First-principles data

the aqueous cleavage of the Si-Si bond of SiH3-SiH3 (a cluster model of silicon) by F⁻ with NH4⁺ (3 further explicit waters, etchant at 1 mol/L, its parts already together, associative path) was studied in ωB97M-V/SMD//B3LYP-D4 (remark: this method missed its lab check), where its electronic energy of the reactant complex relative to the isolated reactants equals -19.3 kJ/mol, its ΔE‡_el (separated reactants → TS1, Si-F bond formation) equals 7.9 kJ/mol, its electronic energy of the first intermediate (adduct) relative to the separated reactants equals -1.3 kJ/mol, its electronic energy of the second intermediate (bond cleaved, new group on the central atom) relative to the separated reactants equals 34.9 kJ/mol, its electronic energy of the third intermediate relative to the separated reactants (with the bond broken and a new group on the center) equals 33.5 kJ/mol and its ΔE_elec of hydrogen-transfer TS4 relative to infinitely separated reactants equals 45.1 kJ/mol.
Within ωB97M-V/SMD//B3LYP-D4, the oxidation of GeH(SiH₃)(OH)–SiH₃ (SiGe model cluster) at the Ge–Si bond by CH3COOOH(aq) (3 extra explicit H2O, [etchant] = 1 M, multistep oxidation pathway) (remark: this method missed its lab check) is found to have an electronic energy of the reactant complex relative to the isolated reactants of -40.0 kJ/mol, a ΔE‡_el (separated reactants → TS1, Si-O bond formation) of 15.5 kJ/mol, an electronic energy of the intermediate relative to the separated reactants (with the bond whole) of -4.2 kJ/mol, an electronic energy of the second transition state relative to the separated reactants (Ge-O forms, Ge-Si breaks, O-O breaks and 2 H transfers) of 17.3 kJ/mol and an Eel(product complex) − Eel(separated reactants) of -496.7 kJ/mol.
the breaking of the Ge-Si bond in a cluster model of SiGe, Ge(GeH₃)(SiH₃)(OH)-SiH₃, on reaction with OH⁻ in the aqueous phase (1 M etchant, 3 more waters treated explicitly, associative channel) was studied in ωB97M-V/SMD//B3LYP-D4 (remark: this method missed its lab check), where its electronic energy of the reactant complex relative to the isolated reactants equals -52.8 kJ/mol, its electronic energy of TS1 (Ge–O bond formation and H transfer) relative to the separated reactants equals -29.6 kJ/mol, its electronic energy of the first intermediate (adduct) relative to the separated reactants equals -38.3 kJ/mol, its electronic energy of the second intermediate (bond cleaved, new group on the central atom) relative to the separated reactants equals 9.2 kJ/mol, its ΔE(TS3, H transfer) relative to isolated reactants equals 36.1 kJ/mol and its Eel(product complex) − Eel(separated reactants) equals -55.0 kJ/mol.
the aqueous cleavage of the Si-N bond of Si(NH2)2F-NHSiH3 (a cluster model of silicon nitride) by water (no further explicit waters, etchant at 1 mol/L, associative path) was studied in ωB97M-V/SMD//B3LYP-D4 (remark: this method missed its lab check), where its electronic energy of the reactant complex relative to the isolated reactants equals -18.0 kJ/mol, its electronic energy of TS1 (Si–O bond formation and H transfer) relative to the separated reactants equals 56.2 kJ/mol, its electronic energy of the first intermediate (adduct) relative to the separated reactants equals -78.5 kJ/mol, its ΔE(TS2, H transfer) relative to separated reactants equals 47.8 kJ/mol, its electronic energy of the addition intermediate Int2 relative to the separated-reactant asymptote equals -17.7 kJ/mol and its electronic energy of the third saddle point (Si-N breaking) relative to the separated-reactant limit equals -6.6 kJ/mol.
the reaction SiH₂(OH)-SiH₂OH + H2O (Si-Si cleavage, aqueous, Si cluster model) (+3 explicit H2O, pure H2O, associative) was studied in ωB97M-V/SMD//B3LYP-D4 (remark: this method missed its lab check), where its electronic energy of the reactant complex relative to the isolated reactants equals -41.8 kJ/mol, its Eel(TS1) − Eel(separated reactants) for Si–O bond formation with 2 H transfers equals 36.9 kJ/mol, its electronic energy of the first intermediate (adduct) relative to the separated reactants equals 33.7 kJ/mol, its electronic energy of transition state 2, where the silicon–silicon bond breaks, relative to infinitely separated reactants equals 59.3 kJ/mol, its electronic energy of the second intermediate (bond cleaved, new group on the central atom) relative to the separated reactants equals 21.9 kJ/mol and its third transition-state electronic energy for 3 hydrogen transfers, referenced to infinitely separated reactants equals 34.3 kJ/mol.
the aqueous cleavage of the Si-C bond of Si(OH)3-C≡CH (a cluster model of a low-k film, as made or after a plasma) by HF2⁻ (1 M etchant, 3 more waters treated explicitly, associative channel) was studied in ωB97M-V/SMD//B3LYP-D4 (remark: this method missed its lab check), where its electronic energy of the reactant complex relative to the isolated reactants equals -61.0 kJ/mol, its ΔE‡_el (separated reactants → TS1, Si-F bond formation) equals -18.3 kJ/mol, its electronic energy of the first intermediate (adduct) relative to the separated reactants equals -45.6 kJ/mol, its electronic energy ΔE of the second TS (rupture of the Si–C bond) measured from the separated reactants equals -12.3 kJ/mol, its electronic energy of the second intermediate (bond cleaved, new group on the central atom) relative to the separated reactants equals -27.2 kJ/mol and its third transition-state electronic energy for 2 hydrogen transfers, referenced to infinitely separated reactants equals -17.0 kJ/mol.
Within ωB97M-V/SMD//B3LYP-D4, aqueous-phase Si–H bond scission by H2O with HF assistance in the Si model cluster SiH(SiH₃)₂-H (1 M etchant, 3 more waters treated explicitly, associative channel) (remark: this method missed its lab check) is found to have an electronic energy of the reactant complex relative to the isolated reactants of -20.9 kJ/mol, an electronic energy of TS1 (Si–O bond formation and H transfer) relative to the separated reactants of 85.0 kJ/mol, an adduct-intermediate electronic energy measured from the reactants at infinite separation of 80.9 kJ/mol, an Eel(TS2, Si–H breaking and H transfer) − Eel(separated reactants) of 84.9 kJ/mol and an Eel(product complex) − Eel(separated reactants) of -50.6 kJ/mol.
the splitting of the Ge-Ge bond by HF under aqueous conditions in the GeF₃-GeH₃ cluster representing germanium (1 M etchant, 3 more waters treated explicitly, associative channel) was studied in ωB97M-V/SMD//B3LYP-D4 (remark: this method missed its lab check), where its electronic energy of the reactant complex relative to the isolated reactants equals -20.8 kJ/mol, its electronic energy of TS1 (Ge–F bond formation and H transfer) relative to the separated reactants equals -20.9 kJ/mol, its adduct-intermediate electronic energy measured from the reactants at infinite separation equals -43.1 kJ/mol, its electronic energy of the second transition state relative to the separated reactants (Ge-O forms, Ge-Ge breaks and H transfer) equals 132.4 kJ/mol and its Eel(product complex) − Eel(separated reactants) equals -27.5 kJ/mol.
Within ωB97M-V/SMD//B3LYP-D4, the aqueous cleavage of the Hf-O bond of HfF3-OSi(OH)3 (a cluster model of a silicate of Hf) by water (microsolvated by 3 additional waters, hydrolysis in pure water) (remark: this method missed its lab check; includes the metal's uptake of water; the metal may hold too few waters; forms with a further bridge, which can be much lower, were left out) is found to have an electronic energy of the reactant complex relative to the isolated reactants of -154.0 kJ/mol and an Eel(product complex) − Eel(separated reactants) of -124.5 kJ/mol.
Within ωB97M-V/SMD//B3LYP-D4, the aqueous cleavage of the Hf-O bond of Hf(OH)3-OHf(OH)3 (a cluster model of HfO2) by acid hydrolysis with H3O⁺ (1 further explicit water, etchant at 1 mol/L, hydrolysis) (remark: this method missed its lab check; includes the metal's uptake of water; the metal may hold too few waters; with so few waters the separated reactants lie too high, so the etchant seems too reactive; forms with a further bridge, which can be much lower, were left out) is found to have an electronic energy of the reactant complex relative to the isolated reactants of -157.1 kJ/mol, an electronic activation energy ΔE‡ for breaking the Hf–O bond, referenced to infinitely separated reactants of -94.8 kJ/mol and an Eel(product complex) − Eel(separated reactants) of -96.3 kJ/mol.
the bond-breaking attack of aqueous OH⁻ on the Si–Cl bond of a Si(OSiH₃)(OH)₂-Cl cluster modeling a residual Cl impurity in SiO₂ (adduct-free direct pathway, 1 M etchant, 3 added explicit waters) was studied in ωB97M-V/SMD//B3LYP-D4 (remark: this method missed its lab check), where its electronic energy of the reactant complex relative to the isolated reactants equals -105.7 kJ/mol, its electronic energy of the transition state relative to the separated reactants (Si-O forms and Si-Cl breaks) equals -67.1 kJ/mol and its Eel(product complex) − Eel(separated reactants) equals -196.9 kJ/mol.
Ga–As hydrolysis (cluster: Ga(OH)₂(H₂O)-AsH₂, model for: GaAs, reagent and solvent: water) (microsolvated by 6 additional waters, hydrolysis in pure water) was studied in ωB97M-V/SMD//B3LYP-D4 (remark: this method missed its lab check; includes the metal's uptake of water; the metal may hold too few waters), where its electronic energy of the reactant complex relative to the isolated reactants equals -78.5 kJ/mol, its electronic energy of the first transition state relative to the separated reactants (H transfer) equals 13.1 kJ/mol, its electronic energy of the intermediate relative to the separated reactants (with the bond whole and no new group other than water on the metal) equals -48.8 kJ/mol, its electronic energy ΔE of the second TS (rupture of the Ga–As bond) measured from the separated reactants equals -48.9 kJ/mol and its Eel(product complex) − Eel(separated reactants) equals -57.8 kJ/mol.
the aqueous oxidation of the Si-C bond of SiF3-CH3 (a cluster model of a low-k organosilicate) by H2O2 with F⁻ (1 mol dm⁻³ preassociated etchant, 3 further water molecules treated explicitly, oxidation in more than one elementary step) was studied in ωB97M-V/SMD//B3LYP-D4 (remark: this method missed its lab check), where its electronic energy of the reactant complex relative to the isolated reactants equals -19.1 kJ/mol, its electronic energy of TS1 (Si–O bond formation and H transfer) relative to the separated reactants equals -6.9 kJ/mol, its adduct-intermediate electronic energy measured from the reactants at infinite separation equals -21.4 kJ/mol and its Eel(product complex) − Eel(separated reactants) equals -408.3 kJ/mol.
the reaction of HBr with GaCl₂(H₂O)–NH₂ (model compound for GaN) that cleaves the Ga–N linkage in aqueous solution (with 3 extra waters treated explicitly, 1 mol L⁻¹ preassembled etchant, metal first coordinates the incoming group) was studied in ωB97M-V/SMD//B3LYP-D4 (remark: this method missed its lab check; includes the metal's uptake of water; the metal may hold too few waters), where its electronic energy of the reactant complex relative to the isolated reactants equals -60.4 kJ/mol, its ΔE‡_el (separated reactants → TS1, Ga-Br bond formation) equals -41.7 kJ/mol, its electronic energy, with respect to the isolated reactants, of the intermediate with the bond unbroken and a new group other than H2O bound to the metal centre equals -62.2 kJ/mol, its electronic energy of TS2 (Ga-N bond cleavage and H transfer) relative to the separated reactants equals -7.2 kJ/mol and its Eel(product complex) − Eel(separated reactants) equals -77.6 kJ/mol.
Within ωB97M-V/SMD//B3LYP-D4, Si–O bond cleavage in SiH₃–OSiH₃ (hydrogen silsesquioxane cluster model) by HF with H₃O⁺ in aqueous solution (reactants plus 3 explicit H2O, preformed etchant complex conc. 1 M, associative mechanism) (remark: this method missed its lab check) is found to have an electronic energy of the reactant complex relative to the isolated reactants of -25.2 kJ/mol, an Eel(TS1) − Eel(separated reactants) for Si–F bond formation with 2 H transfers of -3.3 kJ/mol, an electronic energy of the first intermediate (adduct) relative to the separated reactants of -7.8 kJ/mol, a ΔE(TS2, H transfer) relative to separated reactants of -7.6 kJ/mol, an electronic energy of the addition intermediate Int2 relative to the separated-reactant asymptote of -32.6 kJ/mol and an Eel(product complex) − Eel(separated reactants) of -39.5 kJ/mol.
the cleavage of the Ge–Ge bond in the Ge cluster model GeH₂F-GeH₃ by aqueous OH⁻ (1 M etchant, 3 more waters treated explicitly, associative channel) was studied in ωB97M-V/SMD//B3LYP-D4 (remark: this method missed its lab check), where its electronic energy of the reactant complex relative to the isolated reactants equals -27.0 kJ/mol, its electronic energy of the first intermediate (adduct) relative to the separated reactants equals -77.0 kJ/mol, its electronic energy of the second intermediate (bond cleaved, new group on the central atom) relative to the separated reactants equals -5.5 kJ/mol, its ΔE(TS3, H transfer) relative to isolated reactants equals 31.3 kJ/mol and its Eel(product complex) − Eel(separated reactants) equals -73.7 kJ/mol.
Within ωB97M-V/SMD//B3LYP-D4, H₃PO₄-assisted hydrolysis of the Si–O bond in Si(OH)₃-OZr(OH)₃ (zirconium silicate cluster model) in aqueous solution (1 M etchant, 3 more waters treated explicitly, associative channel) (remark: this method missed its lab check; includes the metal's uptake of water; the metal may hold too few waters; forms with a further bridge, which can be much lower, were left out) is found to have an electronic energy of the reactant complex relative to the isolated reactants of -159.5 kJ/mol, a ΔE‡_el (separated reactants → TS1, Si-O bond formation) of -83.7 kJ/mol, an electronic energy of the first intermediate (adduct) relative to the separated reactants of -92.6 kJ/mol, a ΔE(TS2, H transfer) relative to separated reactants of -87.1 kJ/mol, an electronic energy of the addition intermediate Int2 relative to the separated-reactant asymptote of -94.7 kJ/mol and an electronic energy of the third saddle point (Si-O breaking) relative to the separated-reactant limit of -81.1 kJ/mol.
Within ωB97M-V/SMD//B3LYP-D4, the reaction of H₃PO₄ with GeH₂(OH)–TeGeH₃ (model compound for GeTe) that cleaves the Ge–Te linkage in aqueous solution (adduct-free direct pathway, 1 M etchant, 3 added explicit waters) (remark: this method missed its lab check) is found to have an electronic energy of the reactant complex relative to the isolated reactants of -47.4 kJ/mol and an Eel(product complex) − Eel(separated reactants) of -12.2 kJ/mol.
aqueous-phase scission of the titanium–oxygen bond in Ti(OH)₃-OTi(OH)₃ (a molecular model for TiO₂) by the F⁻ ion (plus 3 explicit H2O, etchant conc. 1 M, route beginning with attachment of the incoming group to the metal) was studied in ωB97M-V/SMD//B3LYP-D4 (remark: this method missed its lab check; includes the metal's uptake of water; the metal may hold too few waters; forms with a further bridge, which can be much lower, were left out), where its electronic energy of the reactant complex relative to the isolated reactants equals -78.7 kJ/mol, its ΔE‡_el (separated reactants → TS1, Ti-F bond formation) equals -68.2 kJ/mol, its electronic energy, with respect to the isolated reactants, of the intermediate with the bond unbroken and a new group other than H2O bound to the metal centre equals -112.8 kJ/mol, its electronic energy ΔE of the second TS (rupture of the Ti–O bond) measured from the separated reactants equals -64.1 kJ/mol and its Eel(product complex) − Eel(separated reactants) equals -73.6 kJ/mol.
the reaction of H₃PO₄ with Si(OH)₃–NHSi(CH₃)₃ (model compound for SiCN) that cleaves the Si–N linkage in aqueous solution (1 M etchant, 3 more waters treated explicitly, associative channel) was studied in ωB97M-V/SMD//B3LYP-D4 (remark: this method missed its lab check), where its electronic energy of the reactant complex relative to the isolated reactants equals -68.6 kJ/mol, its ΔE‡_el (separated reactants → TS1, Si-O bond formation) equals -65.1 kJ/mol, its adduct-intermediate electronic energy measured from the reactants at infinite separation equals -90.3 kJ/mol, its electronic energy of TS2 (Si-N bond cleavage and H transfer) relative to the separated reactants equals -62.0 kJ/mol and its Eel(product complex) − Eel(separated reactants) equals -139.5 kJ/mol.
Within ωB97M-V/SMD//B3LYP-D4, the reaction Si(OH)₃-SiH₃ + OH⁻ (Si-Si cleavage, aqueous, Si cluster model) (1 M etchant, 4 more waters treated explicitly, associative channel) (remark: this method missed its lab check) is found to have an electronic energy of the reactant complex relative to the isolated reactants of -85.1 kJ/mol, a ΔE‡_el (separated reactants → TS1, Si-O bond formation) of -40.5 kJ/mol, an adduct-intermediate electronic energy measured from the reactants at infinite separation of -73.4 kJ/mol, an electronic energy of the second transition state relative to the separated reactants (Si-Si breaks and H transfer) of -51.0 kJ/mol and an Eel(product complex) − Eel(separated reactants) of -187.8 kJ/mol.
Within ωB97M-V/SMD//B3LYP-D4, the aqueous cleavage of the Si-O bond of Si(OH)-O at a bridgehead of the cage Si(OSiH2O)3SiH (a cluster model of SiO2) by HF (1 M etchant, 3 more waters treated explicitly, associative channel) (remark: this method missed its lab check) is found to have an electronic energy of the reactant complex relative to the isolated reactants of -32.6 kJ/mol, an electronic energy of TS1 (Si–F bond formation and H transfer) relative to the separated reactants of -7.8 kJ/mol, an adduct-intermediate electronic energy measured from the reactants at infinite separation of -25.7 kJ/mol, an electronic energy of TS2 (Si-O bond cleavage and H transfer) relative to the separated reactants of -18.0 kJ/mol and an Eel(product complex) − Eel(separated reactants) of -56.9 kJ/mol.
Within ωB97M-V/SMD//B3LYP-D4, Si–O hydrolysis (cluster: Si(OH)₃-OSiH₃, model for: SiO₂, reagent and solvent: water) (+4 explicit H2O, pure H2O, associative) (remark: this method missed its lab check) is found to have an electronic energy of the reactant complex relative to the isolated reactants of -56.2 kJ/mol, an Eel(TS1) − Eel(separated reactants) for Si–O bond formation with 2 H transfers of 18.4 kJ/mol, an electronic energy of the first intermediate (adduct) relative to the separated reactants of 5.6 kJ/mol, a ΔE(TS2, H transfer) relative to separated reactants of 12.4 kJ/mol, an electronic energy of the addition intermediate Int2 relative to the separated-reactant asymptote of 5.0 kJ/mol and an electronic energy of the third saddle point (Si-O breaking) relative to the separated-reactant limit of 5.7 kJ/mol.
the aqueous cleavage of the Si-O bond of Si(OSi(OH)3)(OH)2-OSi(OH)3 (a cluster model of SiO2) by acid hydrolysis with H3O⁺ (3 further explicit waters, etchant at 1 mol/L, associative path) was studied in ωB97M-V/SMD//B3LYP-D4 (remark: this method missed its lab check; probably too high, as the hydronium must stay beside the bond), where its electronic energy of the reactant complex relative to the isolated reactants equals -59.9 kJ/mol, its ΔE‡_el (separated reactants → TS1, Si-O bond formation) equals -2.7 kJ/mol, its adduct-intermediate electronic energy measured from the reactants at infinite separation equals -8.0 kJ/mol, its relative electronic energy of TS2 (Si–O scission with 2 H transfers, separated reactants = 0) equals 17.0 kJ/mol and its Eel(product complex) − Eel(separated reactants) equals -36.5 kJ/mol.
Within ωB97M-V/SMD//B3LYP-D4, the reaction [In(OH)₃–OSi(OH)₃]⁻(aq) + H₃PO₄(aq) (In–O cleavage, In silicate cluster model) (plus 3 explicit H2O, etchant conc. 1 M, route beginning with attachment of the incoming group to the metal) (remark: this method missed its lab check; includes the metal's uptake of water; the metal may hold too few waters; forms with a further bridge, which can be much lower, were left out) is found to have an electronic energy of the reactant complex relative to the isolated reactants of -141.9 kJ/mol, an electronic energy of the first intermediate (bond intact, new non-water ligand on the metal) relative to the separated reactants of -165.2 kJ/mol, a ΔE(TS2, H transfer) relative to separated reactants of -131.4 kJ/mol, an electronic energy of IM2 (uncleaved, with a new non-water group attached to the metal) relative to the sum of the isolated reactant energies of -140.4 kJ/mol, an electronic energy of the third saddle point (In-O breaking) relative to the separated-reactant limit of -122.5 kJ/mol and an Eel(product complex) − Eel(separated reactants) of -136.9 kJ/mol.
the aqueous cleavage of the Ge-Si bond of GeH2(SiH3)-SiH3 (a cluster model of SiGe) by water (helped by H3PO4) (3 further explicit waters, etchant at 1 mol/L, direct path with no adduct) was studied in ωB97M-V/SMD//B3LYP-D4 (remark: this method missed its lab check), where its electronic energy of the reactant complex relative to the isolated reactants equals -24.7 kJ/mol, its electronic energy of the transition state relative to the separated reactants (Ge-O forms, Ge-Si breaks and H transfer) equals 160.3 kJ/mol and its Eel(product complex) − Eel(separated reactants) equals -20.7 kJ/mol.
the Si–O bond-breaking reaction of the SiO₂ model cluster Si(OSiH₃)F₂-OSiH₃ with HF and AcOH in water (reactants plus 3 explicit H2O, preformed etchant complex conc. 1 M, associative mechanism) was studied in ωB97M-V/SMD//B3LYP-D4 (remark: this method missed its lab check), where its electronic energy of the reactant complex relative to the isolated reactants equals -35.0 kJ/mol, its ΔE‡_el (separated reactants → TS1, Si-F bond formation) equals -38.6 kJ/mol, its adduct-intermediate electronic energy measured from the reactants at infinite separation equals -64.9 kJ/mol, its electronic energy of TS2 (Si-O bond cleavage and H transfer) relative to the separated reactants equals -30.6 kJ/mol and its Eel(product complex) − Eel(separated reactants) equals -46.8 kJ/mol.
the aqueous cleavage of the Si-F bond of Si(OH)3-F by HO2⁻ (keeping its O-O bond) (3 further explicit waters, etchant at 1 mol/L, associative path) was studied in ωB97M-V/SMD//B3LYP-D4 (remark: this method missed its lab check), where its electronic energy of the reactant complex relative to the isolated reactants equals -92.9 kJ/mol, its ΔE‡_el (separated reactants → TS1, Si-O bond formation) equals -63.1 kJ/mol, its adduct-intermediate electronic energy measured from the reactants at infinite separation equals -97.0 kJ/mol, its electronic energy ΔE of the second TS (rupture of the Si–F bond) measured from the separated reactants equals -60.7 kJ/mol and its Eel(product complex) − Eel(separated reactants) equals -84.9 kJ/mol.
H₃PO₄-assisted hydrolysis of the Si–N bond in the silicon nitride cluster model Si(NHSiH₃)(OH)₂-NHSiH₃ in aqueous solution (1 M etchant, 3 more waters treated explicitly, associative channel) was studied in ωB97M-V/SMD//B3LYP-D4 (remark: this method missed its lab check), where its electronic energy of the reactant complex relative to the isolated reactants equals -50.6 kJ/mol, its ΔE‡_el (separated reactants → TS1, Si-O bond formation) equals -29.4 kJ/mol, its electronic energy of the first intermediate (adduct) relative to the separated reactants equals -51.1 kJ/mol, its ΔE(TS2, H transfer) relative to separated reactants equals -46.9 kJ/mol, its electronic energy of the addition intermediate Int2 relative to the separated-reactant asymptote equals -55.1 kJ/mol and its ΔE(TS3, H transfer) relative to isolated reactants equals -36.1 kJ/mol.
Within ωB97M-V/SMD//B3LYP-D4, the aqueous cleavage of the W-O bond of WO2(OH)-OWO2OH (a cluster model of WO3) by HF (3 further explicit waters, etchant at 1 mol/L, a path on which the metal first binds the new group) (remark: this method missed its lab check; includes the metal's uptake of water; the metal may hold too few waters; forms with a further bridge, which can be much lower, were left out) is found to have an electronic energy of the reactant complex relative to the isolated reactants of -87.9 kJ/mol, a ΔE‡_el (separated reactants → TS1, W-F bond formation) of -81.3 kJ/mol, an electronic energy, with respect to the isolated reactants, of the intermediate with the bond unbroken and a new group other than H2O bound to the metal centre of -128.1 kJ/mol, an electronic energy ΔE of the second TS (rupture of the W–O bond) measured from the separated reactants of -74.5 kJ/mol and an Eel(product complex) − Eel(separated reactants) of -78.7 kJ/mol.
Within ωB97M-V/SMD//B3LYP-D4, Ge–O bond rupture in Ge(OH)₃-OH on reaction with H₃PO₄ in aqueous medium (1 M etchant, 3 more waters treated explicitly, associative channel) (remark: this method missed its lab check) is found to have an electronic energy of the reactant complex relative to the isolated reactants of -54.1 kJ/mol, an electronic energy of TS1 (Ge–O bond formation and H transfer) relative to the separated reactants of -22.2 kJ/mol, an electronic energy of the first intermediate (adduct) relative to the separated reactants of -50.7 kJ/mol, an electronic energy of the addition intermediate Int2 relative to the separated-reactant asymptote of -51.7 kJ/mol, an electronic energy ΔE of the second TS (rupture of the Ge–O bond) measured from the separated reactants of -43.4 kJ/mol and an Eel(product complex) − Eel(separated reactants) of -57.4 kJ/mol.
the aqueous cleavage of the Si-H bond of Si-H on the dimer of a nine-atom cage cut from Si(100) and capped with H (a cluster model of silicon) by OH⁻ (3 further explicit waters, etchant at 1 mol/L, associative path) was studied in ωB97M-V/SMD//B3LYP-D4 (remark: this method missed its lab check), where its electronic energy of the reactant complex relative to the isolated reactants equals -23.5 kJ/mol, its ΔE‡_el (separated reactants → TS1, Si-O bond formation) equals -19.6 kJ/mol, its electronic energy of the first intermediate (adduct) relative to the separated reactants equals -41.9 kJ/mol, its electronic energy ΔE of the second TS (rupture of the Si–H bond) measured from the separated reactants equals 8.4 kJ/mol, its electronic energy of the second intermediate (bond cleaved, new group on the central atom) relative to the separated reactants equals 6.1 kJ/mol and its ΔE(TS3, H transfer) relative to isolated reactants equals 8.3 kJ/mol.